DFT results

crystal  symmetry  system  method  remark  result  experiment
CuAuIn4  P4/mmm  -  rMS-RPBEl  -  theoretical band gap 0.00 eV  -
strontium carbonate (SrCO$_3$)  R3m, no. 160  [1$\bar{1}$00] axis strained uniaxially by +1%  BEEF-vdW  -  energy relative to the unstrained cell 0.364 meV/atom; uniaxial stress, positive in tension 1.002 GPa  -
Rb2AgZrOF5  I4mm  on the lattice of Rb2NaZrOF5  r2SCAN+D3(BJ)-ATM  -  theoretical band gap 3.23 eV  -
Na$_2$YCuI$_5$Br  P1, no. 1  -  HSE06  -  volume 37.9 Å³/atom  -
B2 CoFe  -  -1.2% isotropic strain within the (110) plane  r2SCAN-L  -  net magnetic moment 2.28 μB/atom  unstrained CoFe (ordered CsCl type, Pm-3m): saturation moment per atom = 2.5 μB (298 K, atomically ordered, approximate value)
ZnAlSiN$_3$  P2$_1$, no. 4  -  r2SCAN+rVV10  -  theoretical smallest direct gap 4.329 eV  -
MgAuPdZn  F$\bar{4}$3m, no. 216  -  MACE-MPA-0 (machine-learned potential)  -  lowest optical phonon at the zone centre (negative if imaginary) 87.67 cm⁻¹  -
BaSr$_2$InO  P4/mmm, no. 123  -  HSE06  -  volume 30.0 Å³/atom  -
Nb$_3$Mo$_2$Co  P4/mmm, no. 123  -  r2SCAN  -  volume 15.9 Å³/atom  -
ScCuSi  P6$_3$/mmc, no. 194  +0.8% isotropic strain within the (0001) plane  r2SCAN-L  -  density of states within about 0.2 eV of the Fermi level 0.401 states/eV per atom; energy relative to the unstrained cell 1.224 meV/atom; mean in-plane stress, positive in tension 1.878 GPa  -
MnRuNiAl  F$\bar{4}$3m, no. 216  [001] axis strained uniaxially by +0.75%  HSE06  -  lowest optical phonon at the zone centre (negative if imaginary) 203.1 cm⁻¹  -
In$_2$GaAsP$_2$  Imm2, no. 44  -  PBEsol  -  theoretical band gap 0.49 eV  -
monoclinic Hg3AsClI2  #6  -  LDA  -  volume 29.8 Å³/atom  -
Cu$_4$TiTe$_4$  I$\bar{4}$2m, no. 121  at p = 8 GPa  PBEsol  doubtful  static dielectric constant 15.3  -
calcium metavanadate (CaV$_2$O$_6$)  C2/m, no. 12  [001] axis strained uniaxially by +1%  TPSSh  -  theoretical band gap 3.91 eV  -
Pb$_2$MgSSe$_2$  Imm2, no. 44  -  HSE06  -  theoretical band gap 1.01 eV  -